r2SCAN+D3(BJ) gives Rb2YScS4 (space group P-3m1) an orientationally averaged effective hole mass (harmonic average) of 0.675 m0.

HSE06 predicts that NiGeF6 (space group R-3) has an orientationally averaged effective hole mass (harmonic average) of 6.555 m0 and a largest on-site spin moment of 1.814 Bohr magnetons.

TASK predicts that ordered In0.25Ga0.5Al0.25Sb (space group P-42m) has an orientationally averaged effective hole mass (harmonic average) of 0.144 m0.

mBJ gives LuGeNO2 (space group Imma) an orientationally averaged effective hole mass (harmonic average) of 0.950 m0.

SCAN+rVV10 predicts that Pb2SeBr2 (space group R-3m) has an orientationally averaged effective hole mass (harmonic average) of 0.524 m0.

MN15-L gives ordered AlAs0.75Sb0.25 (space group Amm2) an orientationally averaged effective hole mass (harmonic average) of 0.289 m0.

r2SCAN gives K4SeTe (space group R-3m) (remark: doubtful: two programs disagree under PBEsol) an orientationally averaged effective hole mass (harmonic average) of 2.253 m0.

rSCAN predicts that calcium disulfide (space group I4/mcm) has an orientationally averaged effective hole mass (harmonic average) of 0.467 m0.

PBEsol predicts that CaBiO2Cl (space group Cmcm) (remark: doubtful) has an orientationally averaged effective hole mass (harmonic average) of 2.115 m0.

r2SCAN predicts that ordered Mg2Ta0.5Nb0.5N3 (space group C2) has an orientationally averaged effective hole mass (harmonic average) of 0.525 m0 and a maximum zone-centre vibrational frequency of the computational cell of 724.4 cm^-1.

MS0 predicts that Ca2AlTaO6 (space group R-3) (remark: doubtful) has an orientationally averaged effective hole mass (harmonic average) of 2.704 m0.

PBEsol gives ordered BeCd0.5Zn1.5Te3 (space group P3m1) an orientationally averaged effective hole mass (harmonic average) of 0.327 m0, a Hill-averaged shear modulus GH of 24.68 GPa, a Young's modulus E in the Hill approximation of 63.73 GPa, a stiffness matrix element C11 of 85.21 GPa and a stiffness matrix element C12 of 32.53 GPa.